Computed values

Calculations on Y4C5 (Pbam) with HSEsol yield a density of states within about 0.4 eV of the Fermi energy of 0.271 states/eV per atom.
With rMS-RPBEl, we obtain for Ir2WNb3Ta4 (No. 38) a density of states within about 0.4 eV of the Fermi energy of 0.621 states/eV per atom.
Calculations on Y5Ag2In (I4/mcm) with DFT-LDA yield a density of states within about 0.4 eV of the Fermi energy of 1.283 states/eV per atom.
With rVV10, we obtain for substitutional antimony on the selenium site (site 4 of 7) in Zr3Hf2Se7Te3 (No. 1) (substitution level 1/14) a density of states within about 0.4 eV of the Fermi energy of 0.270 states/eV per atom.
Calculations on substitutional scandium on the iridium site in A15 IrMo3 (substitution level 1/8) with GGA-PBEsol yield a density of states within about 0.4 eV of the Fermi energy of 1.008 states/eV per atom.
Calculations on a neutral native nitrogen interstitial in Zr2Hf3CN4 (No. 12) (30-atom host supercell) with HSE12s yield a density of states within about 0.4 eV of the Fermi energy of 0.250 states/eV per atom.
Calculations on substitutional nitrogen on the carbon site in AlTi3C (No. 63) (substitution level 1/6) with HSE06 hybrid DFT yield a density of states within about 0.4 eV of the Fermi energy of 0.471 states/eV per atom.
With HSE06 hybrid DFT, we obtain for a neutral tantalum vacancy (site 1 of 3) in MoTa3As3P (No. 8) (24-atom host supercell) a density of states within about 0.4 eV of the Fermi energy of 0.250 states/eV per atom.
Calculations on a neutral native aluminum interstitial in Al4Pt2Mn (No. 166) (28-atom host supercell) with MS-PBEl yield a density of states within about 0.4 eV of the Fermi energy of 0.444 states/eV per atom, a spin polarization near the Fermi level of -22.69 %, a M_tot per cell of 10.9 Bohr magnetons and a maximum local spin moment of 3.462 Bohr magnetons.
With SG4, we obtain for GaAuZr4N2 (No. 187) a density of states within about 0.4 eV of the Fermi energy of 0.490 states/eV per atom.
Calculations on A15 AuTa3 with GAM yield a density of states within about 0.4 eV of the Fermi energy of 1.146 states/eV per atom.
With r2SCAN+SOC, we obtain for SnCu7 (No. 225) (remark: doubtful) a density of states within about 0.4 eV of the Fermi energy of 0.292 states/eV per atom.
Calculations on P substituting for C (site 4 of 4) in Ti2TaNbC4 (Pmm2) (1 in 16) with r2SCAN meta-GGA yield a density of states within about 0.4 eV of the Fermi energy of 0.302 states/eV per atom.
Calculations on substitutional lead on the niobium site in NbB2 (No. 164) (substitution level 1/18) with OFR2 yield a density of states within about 0.4 eV of the Fermi energy of 0.349 states/eV per atom.
With vdW-DF-cx, we obtain for a neutral Sc interstitial in Sc5Pd2As (Fmmm) (32-atom cell) a density of states within about 0.4 eV of the Fermi energy of 1.006 states/eV per atom.
With r2SCAN-L, we obtain for a neutral Si vacancy in Ta4CoSi (P4/mcc) (24-atom cell) a density of states within about 0.4 eV of the Fermi energy of 0.847 states/eV per atom.
With BEEF-vdW, we obtain for neutral antisite zinc on the ruthenium sublattice (next to 6 Ru, 6 Si and 2 Zn) in ZnRu6Si5 (No. 12) (24-atom host supercell) a density of states within about 0.4 eV of the Fermi energy of 0.260 states/eV per atom.
With r2SCAN+D3(BJ), we obtain for substitutional sodium on the niobium site in NbS (No. 156) (substitution level 1/18) a density of states within about 0.4 eV of the Fermi energy of 0.532 states/eV per atom.
Calculations on Cu2SrO3 (No. 65) with HSE06 hybrid DFT yield a density of states within about 0.4 eV of the Fermi energy of 0.232 states/eV per atom.
With GGA-PBEsol, we obtain for a neutral gold vacancy (next to 10 Au and 2 Bi) in BiAu7 (No. 225) (32-atom host supercell) a density of states within about 0.4 eV of the Fermi energy of 0.346 states/eV per atom.
With MS0, we obtain for Zn3La4Si5 (No. 187) a density of states within about 0.4 eV of the Fermi energy of 0.428 states/eV per atom.
Calculations on substitutional germanium on the gallium site in Ga2PdPtCa (No. 119) (substitution level 1/10) with HSE06 hybrid DFT yield a density of states within about 0.4 eV of the Fermi energy of 0.391 states/eV per atom.
Calculations on K substituting for Ba (site 1 of 2) in Ba3YHf2O9 (P-3m1) (16.7% K) with HSE12s (remark: doubtful: a missing or small moment may come from starting with too little spin, or none) yield a density of states within about 0.4 eV of the Fermi energy of 0.568 states/eV per atom.
Calculations on substitutional tantalum on the scandium site in Ir2HfSc (No. 123) (substitution level 1/8) with GGA-PBEsol (remark: doubtful) yield a density of states within about 0.4 eV of the Fermi energy of 0.670 states/eV per atom.
With r2SCAN meta-GGA, we obtain for IrCoTa2Ge2 (No. 26) a density of states within about 0.4 eV of the Fermi energy of 0.387 states/eV per atom and a mixing enthalpy with respect to Pnma TaCoGe and Pnma TaIrGe of -2.578 meV/atom.
With BEEF-vdW, we obtain for WRh5 (Amm2) a density of states within about 0.4 eV of the Fermi energy of 1.077 states/eV per atom.
With DFT-LDA, we obtain for Mg2Sc6O (Fm-3m) a density of states within about 0.4 eV of the Fermi energy of 1.118 states/eV per atom.
Calculations on neutral antisite lanthanum on the iron sublattice in C15 Fe2La (No. 227) (24-atom host supercell) with HSE06 hybrid DFT yield a density of states within about 0.4 eV of the Fermi energy of 0.630 states/eV per atom, a spin polarization near the Fermi level of -24.79 %, a M_tot per cell of 35.19 Bohr magnetons and a maximum local spin moment of 3.048 Bohr magnetons.
Calculations on substitutional niobium on the zirconium site in RhZr4Ge (No. 97) (substitution level 1/16) with GGA-PBEsol yield a density of states within about 0.4 eV of the Fermi energy of 0.971 states/eV per atom.
With GGA-PBEsol, we obtain for substitutional tungsten on the vanadium site in Pt7VGe2 (No. 139) (substitution level 1/5) a density of states within about 0.4 eV of the Fermi energy of 0.560 states/eV per atom, a spin polarization near the Fermi level of 18.47 %, a M_tot per cell of 4.29 Bohr magnetons and a maximum local spin moment of 0.987 Bohr magnetons.
With r2SCAN meta-GGA, we obtain for La2CoPd3Ge4 (P4mm) a density of states within about 0.4 eV of the Fermi energy of 0.617 states/eV per atom.
Calculations on AlPt2Co (No. 123) with GGA-PBEsol yield a density of states within about 0.4 eV of the Fermi energy of 1.052 states/eV per atom, a spin polarization near the Fermi level of -56.77 % and a maximum local spin moment of 1.525 Bohr magnetons.